Calculated properties

| formula | space group | case | functional | remark | result |
|---|---|---|---|---|---|
| tetragonal Al₃P₂As | P4̄m2, #115 | - | r²SCAN | - | lattice constant a 3.922 Å; c lattice constant 16.61 Å |
| monoclinic BaTa₂O₆ | C2/m, #12 | - | HSE | - | lattice constant a 9.992 Å; lattice parameter b 3.902 Å; c lattice constant 7.880 Å |
| ZrBrCl | R3m | - | r²SCAN+D3(BJ) | - | lattice constant a 3.465 Å; c lattice constant 20.00 Å; mass per unit volume 4.949 g/cm^3; ⟨d_NN⟩ 2.652 Å; mean interlayer distance 6.665 Å |
| CdGa2SnAs4 | I-42m | Sc substituting for Sn, 1 in 5 | r²SCAN | - | lattice constant a 5.838 Å; c lattice constant 11.90 Å; doped-site bond distance d_avg, averaged over the 4 nearest neighbours 2.608 Å; relative variation of the volume per atom -0.185 % |
| orthorhombic HfTaW₂Si₂ | Fmm2, #42 | titanium on the tungsten site (TiW), with 25% titanium | r²SCAN | - | lattice constant a 5.043 Å; lattice parameter b 8.775 Å; c lattice constant 8.547 Å; doped-site bond distance d_avg, averaged over the 15 nearest neighbours 3.003 Å; relative variation of the volume per atom 0.938 % |
| SnS₂ | - | antimony on the sulfur site (SbS) in a sheet, 1-in-24 replacement | r²SCAN | - | lattice constant a 3.681 Å; out-of-plane distance between the outermost atoms 3.462 Å; doped-site bond distance d_avg, averaged over the 3 nearest neighbours 2.921 Å; areal strain based on area per atom 0.662 % |
| triclinic NbReS₄ | P1̄, #2 | - | r²SCAN+D3(BJ) | - | lattice constant a 6.350 Å; lattice parameter b 6.560 Å; c lattice constant 6.594 Å |
| Pt2In3 | P-3m1 | Hf substituting for In (11-fold site), 11.1% Hf | r²SCAN | - | lattice constant a 4.573 Å; c lattice constant 5.593 Å; doped-site bond distance d_avg, averaged over the 11 nearest neighbours 3.004 Å; relative variation of the volume per atom 0.702 % |
| tetragonal Ti₃Pd₅ | P4/mmm, #123 | beryllium on the palladium site (BePd) (next to 2 Pd and 8 Ti), with 20% beryllium | r²SCAN | - | lattice constant a 3.222 Å; c lattice constant 11.31 Å; doped-site bond distance d_avg, averaged over the 10 nearest neighbours 2.651 Å; relative variation of the volume per atom -4.388 % |
| monoclinic Sb₄P₃Se | Pm, #6 | - | GGA-PBEsol | - | lattice constant a 7.001 Å; lattice parameter b 3.824 Å; c lattice constant 7.206 Å; mass per unit volume 5.908 g/cm^3; ⟨d_NN⟩ 2.670 Å; Sb–neighbour distance averaged over the 6 closest atoms 2.864 Å |
| tetragonal Ti₄AuIn₃ | P4/mmm, #123 | aluminum on the indium site (AlIn) (site 2 of 2), 1-in-12 replacement | r²SCAN | - | lattice constant a 2.957 Å; c lattice constant 16.64 Å; doped-site bond distance d_avg, averaged over the 12 nearest neighbours 2.944 Å; relative variation of the volume per atom -1.029 % |
| cubic Fe₅Al₃ | Im3̄m, #229 | - | r²SCAN | - | lattice constant a 5.845 Å |
| PtPd5P | P4/mmm | - | r²SCAN | - | lattice constant a 3.901 Å; c lattice constant 6.931 Å; mass per unit volume 11.94 g/cm^3; ⟨d_NN⟩ 2.502 Å; P–neighbour distance averaged over the 8 closest atoms 2.400 Å |
| delafossite PdCoO₂ | - | antimony on the palladium site (SbPd), 1-in-7 replacement | r²SCAN | - | lattice constant a 2.828 Å; c lattice constant 18.06 Å; doped-site bond distance d_avg, averaged over the 2 nearest neighbours 2.117 Å; relative variation of the volume per atom 1.895 % |
| trigonal Hf₃Ti₃GeSi₂ | P31m, #157 | zirconium on the hafnium site (ZrHf), 1-in-9 replacement | r²SCAN | - | lattice constant a 7.026 Å; c lattice constant 3.649 Å; doped-site bond distance d_avg, averaged over the 11 nearest neighbours 2.958 Å; relative variation of the volume per atom 0.307 % |
| Zr2VAuN | P4/mmm | Cr substituting for V, 12.5% Cr | r²SCAN | doubtful | lattice constant a 4.461 Å; c lattice constant 4.021 Å; relative variation of the volume per atom 1.125 % |
| monoclinic ordered InP₀.₂₅As₀.₇₅ | Cm, #8 | - | r²SCAN | - | lattice constant a 14.20 Å; lattice parameter b 4.285 Å; c lattice constant 7.416 Å; mass per unit volume 5.342 g/cm^3; ⟨d_NN⟩ 2.602 Å; conventional unit cell angle β 100.1 deg |
| orthorhombic BaPd₂Al₃ | Cmcm, #63 | silver on the palladium site (AgPd), 1-in-8 replacement | r²SCAN | - | lattice constant a 10.93 Å; lattice parameter b 8.131 Å; c lattice constant 5.513 Å; doped-site bond distance d_avg, averaged over the 8 nearest neighbours 2.689 Å; relative variation of the volume per atom 0.975 % |
| tetragonal ordered Sc₀.₂Al₀.₈N | I4̄m2, #119 | - | HSE | - | lattice constant a 3.153 Å; c lattice constant 22.41 Å |
| GaAl4As3Sb2 | I-4m2 | Ge substituting for Al (site 1 of 2), 1 in 20 | r²SCAN | - | lattice constant a 4.161 Å; c lattice constant 29.44 Å; doped-site bond distance d_avg, averaged over the 4 nearest neighbours 2.615 Å; relative variation of the volume per atom 0.455 % |
| tetragonal InGaAl₂P₄ | P4̄m2, #115 | lead on the aluminum site (PbAl) (site 3 of 3), 1-in-8 replacement | r²SCAN | - | lattice constant a 3.971 Å; c lattice constant 22.59 Å; doped-site bond distance d_avg, averaged over the 4 nearest neighbours 2.687 Å; relative variation of the volume per atom 2.744 % |
| RbScHgF6 | P312 | O substituting for F, 16.7% O | HSE | doubtful | lattice constant a 5.957 Å; c lattice constant 5.838 Å |
| Ti4InBiN2 | P-6m2 | - | r²SCAN | - | lattice constant a 3.211 Å; c lattice constant 13.43 Å |
| cubic PuH₂ | Fm3̄m, #225 | lanthanum on the plutonium site (LaPu), 1-in-8 replacement | GGA-PBEsol | not the ground state | lattice constant a 5.289 Å; doped-site bond distance d_avg, averaged over the 8 nearest neighbours 2.371 Å; relative variation of the volume per atom 2.498 % |